First-principles data

DFT-HSE06 gives Co on Y's site in cubic Y2O3 (space group Ia-3) (charge -2, spin 1, on the Y site with 6 O at a mean 2.28 Å, about C1 symmetry, nucleus: Y with 6 O at 2.23 to 2.36 Å, 3.27 Å from the atom with the most spin) a net spin on the atom (in its Voronoi cell) of -0.033 electrons, a net s spin on the atom (in its PAW sphere) of -0.001 electrons, a net p spin on the atom (in its PAW sphere) of -0.007 electrons, a net d spin on the atom (in its PAW sphere) of -0.016 electrons and a net f spin on the atom (in its PAW sphere) of -0.002 electrons.
DD-PBE0 on HSE06 geometries gives F substituting for O paired with Al substituting for Hf (FO–AlHf) in ordered Hf0.5Zr0.5O2 (space group Pc, No. 7) (polar orthorhombic phase, Hf and Zr in alternate (001) planes, charge -1, spin 1/2, on the O site with 2 Hf and 1 Zr at a mean 2.11 Å, about C1 symmetry) a net spin on all the Al atoms of 0.00 electrons, a net spin on all the F atoms of 0.01 electrons, a net spin on all the Hf atoms of 0.12 electrons, a net spin on all the O atoms of 0.30 electrons and a net spin on all the Zr atoms of 0.57 electrons.
RPBE//rev-vdW-DF2 gives the dissociation of adsorbed Co(CO)3(NO) into adsorbed Co(CO)3 and NO on Si-terminated CoSi2(111) with 5.4 preadsorbed I atoms per nm² (1.12 nm² cell) (remark: only an estimate, as no saddle converged) an energy of the transition state relative to the gas-phase reactant of 2.81 eV.
RPBE predicts that interstitial F at the Σ5 (310)[001] symmetric tilt grain boundary in θ-CuAl2 (1.1 solute atoms per nm²) (remark: not checked against measurements; may include another fault beside the boundary) has a segregation energy from the same sort of site in bulk CuAl2 (negative if bound) (most stable site) of -0.07 eV.
optB88-vdW//rev-vdW-DF2 predicts that the reaction cyclo[CH(O)CHCH2CH2CHCH]* → cyclo[CH(O)CHCHCH2CHCH]* + H* on Ir(100) (remark: not checked against measurements) has a reaction energy (each species adsorbed separately) of -0.48 eV.
HISS predicts that C substituting for Al (CAl) in corundum (Al2O3) (net spin 1 μB at charge 0 and 0 μB at charge -1) (remark: it has rearranged away from the named sites; such values missed their lab check) has an emission width at 0 K (hole capture at charge -1) of 0.98 eV.
DFT-r2SCAN gives a N interstitial (N_i) in 3C-SiC (3C polytype, charge 0, C2v symmetry, local vibrational mode: the 4th highest of 4, in a phonon gap) a share of the mode's kinetic energy (on a nearby Si, the higher in share of 2 such) of 0.06 and a share of the mode's kinetic energy (on a nearby Si, the lower in share of 2 such) of 0.06.
DD-PBE0 on HSE06 geometries predicts that a Ti interstitial (Ti_i) in Si-I (charge 0, spin 1, about C3v symmetry, nucleus: Si with 4 Si at 2.33 to 2.41 Å and 1 Ti at 2.47 Å, 2.47 Å from the atom with the most spin, mean of 3 alike) (remark: the ground state is unsure) has a net spin on the atom (in its Voronoi cell) of 0.043 electrons.